Simulation summary

r2SCAN gives intermetallic CoRhPt$_2$ (space group Cmmm, orthorhombic) an average Bader volume per Co atom of 10.2 Å3, an average Bader volume per Rh atom of 13.5 Å3 and an average Bader volume per Pt atom of 16.2 Å3.
r2SCAN gives intermetallic Rh$_5$Ir$_4$Zn (space group P4/mmm, tetragonal) a density of states at the Fermi level of 1.04 per eV per atom.